crystal & space group & system & method & remark & result \\
\hline
Y4Ni3Bi8 & P-4m2 & neutral nickel vacancy (site 3 of 3), supercell size: 30 atoms & PBEsol & - & average DOS within approximately ±0.4 eV of the Fermi level 0.580 states/eV per atom \\
La2Pt3InSi4 & P-4m2 & neutral platinum vacancy (5-fold site), pure-element reservoirs, 30-atom supercell & PET-OMAD-S (machine-learned potential) & - & ΔEf 2.0 eV \\
Y3Ru2Ge4 & C2/m & - & PBEsol & - & atomic volume 19 Å^3/atom \\
Sn5Si3C4Ge4 & Cm & - & mBEEF & doubtful: it includes the strain energy of another functional's geometry & mixing energy relative to Si2CGe and Sn2CGe in the Pmc21 structure -32.81 meV per atom \\
zincblende MgTe & - & bismuth incorporated on the magnesium sublattice, 1/16 substitution & mBJ & - & total spin moment per cell 1 μ_B; largest single-site spin moment (m_max) 0.318 μ_B \\
In3P2As & P63mc & - & PBEsol & doubtful: the gap is so narrow that the bands may be inverted & hole effective mass (harmonic mean over directions) 0.059 m_e \\
CdHgC4N4Se4 & P1 & iodine incorporated on the selenium sublattice, 1/8 substitution & PBEsol & doubtful: it relaxed to a cell whose proportions differ from the given one's by over 8% & total spin moment per cell 0.988 μ_B; largest single-site spin moment (m_max) 0.242 μ_B \\
La2MnNiO6 & P21/c & neutral O interstitial, 40-atom cell & EV93 & - & total spin moment per cell 20 μ_B; largest single-site spin moment (m_max) 2.896 μ_B \\
Ru2PtGa3 & P4/mmm & (110) surface, 8.6 Å film & r2SCAN+rVV10+SOC & - & surface energy σ 1.8 J/m^2 \\
KNaGdTaO5 & P4/nmm & nitrogen incorporated on the oxygen sublattice (6-fold site), 1/20 substitution & PBEsol & - & unit-cell edge length a 5.637 angstrom; lattice parameter c 8.287 angstrom; mean shortest interatomic distance from the doping site 1.904 angstrom; volume change per atom 0.747 % \\
CsRbNbVN4 & F-43m & - & BEEF-vdW & - & incompressibility 97 GPa \\
NiAgAl2 & P4/mmm & (110) surface, 12.3 Å film & r2SCAN & - & work function φ 4.6 eV \\
ordered Cd0.5Zn0.5S & Pmn21 & (110) surface plane, slab thickness = 13.7 Å & N12-SX & - & valence band maximum below the vacuum level 6.4 eV \\
TaMo2Se2Te4 & P3m1 & - & r2SCAN+rVV10 & - & unit-cell edge length a 3.510 angstrom; lattice parameter c 21.30 angstrom \\
Al2InAs3 & Cmc21 & - & LDA & - & atomic volume 24 Å^3/atom \\
ordered InSe0.75S0.25 & Pm & sheet, 1-layer slab & HSE12 & doubtful & conduction band minimum below the vacuum level 4.0 eV \\